DFT results

We ran r2SCAN+D3(BJ) on Li2PdBr6 [R-3] and found that its formation enthalpy is -1.15 eV per atom.
When Ag3AuSb4Te4 [P-1] (P-1 configuration, 50% heteroatomic pairs) is calculated with optB88-vdW (remark: doubtful: it includes the strain energy of another functional's geometry), the formation enthalpy is 0.04 eV per atom.
We ran rVV10 on C44H34N2S6 [P-1] and found that its formation enthalpy is -0.08 eV per atom.
When NiCu4Ag2In2 [C2/m] is calculated with HSE, the formation enthalpy is -0.02 eV per atom.
When TiCuSi [P63/mmc] is calculated with SevenNet-0 (machine-learned potential), the formation enthalpy is -0.54 eV per atom.
When Co5Al4Si [P4/mmm] is calculated with PET-OMat-S (machine-learned potential), the formation enthalpy is -0.59 eV per atom.
We ran optPBE-vdW on CsRbNiI5 [Imm2] (remark: doubtful: it includes the strain energy of another functional's geometry) and found that its formation enthalpy is -1.13 eV per atom.
When TiPdNi4 [F-43m] is calculated with WC (remark: doubtful: it includes the strain energy of another functional's geometry), the formation enthalpy is -0.34 eV per atom.
We ran revTPSS on Li4WO5 [I4] (remark: doubtful: it includes the strain energy of another functional's geometry) and found that its formation enthalpy is -2.14 eV per atom.
When Rh2BiAsS2 [P21] is calculated with r²SCAN, the formation enthalpy is -0.58 eV per atom.
When Sc4RhAg3 [P4/mmm] is calculated with rev-vdW-DF2 (remark: doubtful: it includes the strain energy of another functional's geometry), the formation enthalpy is -0.47 eV per atom.
When Ba3Ag3Cd2InGe6 [F222] is calculated with r²SCAN, the formation enthalpy is -0.41 eV per atom.